Calculated properties

HSE06 at r2SCAN's lattice gives B on Al's site next to interstitial N in wurtzite AlN (P63mc) (charge +1, Cs symmetry) (remark: the ground state's spin is unsure) a d(N–N) at the defect of 1.265 Å and an average B–N bond length over 4 bonds to the defect B of 1.616 Å.